| Formula | System | Method | Remark | net Mo gain per ALD cycle at a substrate temperature of 300 °C [atoms/nm²] |
|---|---|---|---|---|
| thermal ALD of Mo on Mo(110) from Mo(PhMe)2, then N2H4 | doses: 10 Pa for 2 s then 100 Pa for 10 s, with 5 s purges | a mean-field microkinetic model on rev-vdW-DF2 (worse than guessing on published processes) | this model missed its lab check; the model has no sink for the precursor's carbon, so any that stays limits growth; saturation is unsure, as dense layers rebuild the surface; no growth of Mo, with solid C favoured; that may be false, as this functional puts deposition too far uphill; not yet steady | 0.00 |